First-principles data

Task: estimate the DFT-PBEsol result for PtCuAl6 (space group Pmmm).
Answer: ΔEf -0.30 eV/atom

Q: What does DFT-HSE06 give for cesium potassium uranium bromide (CsKUBr6) (space group F-43m) (remark: doubtful)?
A: The calculated bandgap energy is 0.00 eV.

Q: What does DFT-HSE06 give for barium strontium titanium oxide (Ba3Sr3TiO8) (space group C2/m) (remark: doubtful: two programs disagree under PBEsol)?
A: The average electron effective mass is 0.61 m₀.

Task: estimate the PET-MAD-S 1.6 (machine-learned potential) result for Au3CuGa2 (space group Pmmn).
Answer: volume per atom 16.3 A^3/atom

Task: estimate the DFT-r2SCAN result for sulfur incorporated on the arsenic sublattice (next to 2 Cu and 2 Ge) in CuGe2As3 (space group Cm) (1 out of 15).
Answer: substitutional energy -0.07 eV

Q: What does r2SCAN+SOC give for N substituting for Se in stannite Cu2CdGeSe4 (space group I-42m) (1 in 16) (remark: doubtful: it includes the strain energy of another functional's geometry)?
A: The substitutional energy is 2.09 eV.

Q: What does PBEsol+DMFT give for HfMoO4 (space group I41/amd)?
A: The largest long-lived d-shell local moment in the paramagnetic state is 1.892 μB and the maximum equal-time d-shell moment is 2.211 μB.

Task: estimate the AM05 result for phosphorus incorporated on the cadmium sublattice in ilmenite-type CdSnO3 (1 out of 8).
Answer: calculated occupied-unoccupied gap 0.000 eV

Q: What does r2SCAN+SOC give for nitrogen incorporated on the carbon sublattice (next to 1 Hf, 2 Nb and 3 Ta) in hafnium tantalum niobium carbide (Hf2Ta3Nb3C8) (space group C2/m) (6.25% N substitution)?
A: The density of states N(E) averaged over approximately EF ± 0.4 eV is 0.294 states/eV per atom.

Q: What does optB88-vdW give for Tl2VF6 (space group Fm-3m)?
A: The density of states N(E) averaged over approximately EF ± 0.4 eV is 0.461 states/eV per atom, the spin polarization near EF is 99.88 % and the maximum site-projected spin moment is 0.927 μB.

Task: estimate the MVS result for barium hafnium sulfide (BaHfS3) (space group Cmcm).
Answer: average electron effective mass 0.51 m₀

Q: What does r2SCAN+rVV10 give for the (110) surface of Ti2RuNiSb2 (space group I-42d) (8.5 Å film)?
A: The electron affinity is 4.14 eV.

Q: What does DFT-HSE06 give for a (001)-oriented surface of NiAuSn4 intermetallic (space group P21/c) (slab thickness = 13.2 Å)?
A: The calculated bandgap energy is 0.00 eV.

Q: What does DFT-PBEsol give for Li2CdSiTeSe3 (space group Cm)?
A: The average electron effective mass is 0.18 m₀.

Q: What does vdW-DF give for cadmium incorporated on the nickel sublattice in hexagonal perovskite BaNiO3 (1 out of 6) (remark: doubtful: it includes the strain energy of another functional's geometry)?
A: The substitutional energy is 2.95 eV.

Q: What does WC give for rubidium lithium palladium fluoride (RbLiPdF6) (space group P312) (remark: without LO-TO splitting)?
A: The top zone-centre optical mode is 604 cm-1.